Simulation summary

HSE06 gives Cu$_2$ZnSiS$_2$Se$_2$ (space group Fmm2) (under 8 GPa) a conduction-band effective mass of 0.22 m0. PBEsol gives GaAl4P2As3 (space group R3m) a conduction-band effective mass of 0.33 m0. PBEsol+U predicts that LaMnSbO$_6$ (space group P312) (under 6 GPa) has a conduction-band effective mass of 1.67 m0. HSE06 gives Cd$_2$Mn$_2$SSe$_3$ (space group P1) (uniaxial [001] strain of -1.2%) a conduction-band effective mass of 0.19 m0.